In3Ga2N4As (space group #44) by GFN1-xTB (tight binding) -> shear modulus (Hill average) 20.85 GPa, Young's modulus (Hill average) 57.44 GPa, Poisson's ratio (Hill average) 0.378, Vickers hardness (empirical estimate) 3.148 GPa, longitudinal speed of sound in a polycrystal 4.196 km/s, transverse speed of sound in a polycrystal 1.860 km/s
ordered Ta0.5Nb0.5N (space group #44) by PET-OMAD-S (machine-learned potential) -> shear modulus (Hill average) 196.2 GPa, Young's modulus (Hill average) 485.4 GPa, Poisson's ratio (Hill average) 0.237, longitudinal speed of sound in a polycrystal 6.958 km/s, transverse speed of sound in a polycrystal 4.084 km/s, elastic Debye temperature 612.5 K
Al3PAs2 (space group #119) by PET-OMAD-S (machine-learned potential) -> shear modulus (Hill average) 37.46 GPa, Young's modulus (Hill average) 95.79 GPa, elastic constant C11 130.8 GPa, elastic constant C12 30.85 GPa, elastic constant C13 55.27 GPa, elastic constant C33 104.8 GPa
VNbC2 (space group #187) by MACE-MPA-0 (machine-learned potential) -> shear modulus (Hill average) 162.5 GPa, Young's modulus (Hill average) 417.8 GPa, elastic constant C11 524.0 GPa, elastic constant C12 193.8 GPa, elastic constant C13 235.4 GPa, elastic constant C33 552.5 GPa
hexagonal-diamond Ge (space group #194) by MACE-MPA-0 (machine-learned potential) -> shear modulus (Hill average) 47.00 GPa, Young's modulus (Hill average) 117.1 GPa, elastic constant C11 140.9 GPa, elastic constant C12 49.76 GPa, elastic constant C13 35.70 GPa, elastic constant C33 167.8 GPa; vs measured: Ge (Fd-3m): shear modulus = 54.8 GPa, Young's modulus = 130 GPa
Li3AuO (space group #221) by DFT-PBE -> shear modulus (Hill average) 32.91 GPa, Young's modulus (Hill average) 81.48 GPa, elastic constant C11 82.47 GPa, elastic constant C12 36.44 GPa, elastic constant C44 41.83 GPa
RhPt2Ni (space group #156) by PET-OMat-S (machine-learned potential) -> shear modulus (Hill average) 52.97 GPa, Young's modulus (Hill average) 147.2 GPa, elastic constant C11 353.5 GPa, elastic constant C12 167.6 GPa, elastic constant C13 158.8 GPa, elastic constant C33 320.7 GPa
Al5GaAs6 (space group #157) by DFT-PBE -> shear modulus (Hill average) 38.86 GPa, Young's modulus (Hill average) 97.50 GPa, elastic constant C11 123.2 GPa, elastic constant C12 43.86 GPa, elastic constant C13 30.19 GPa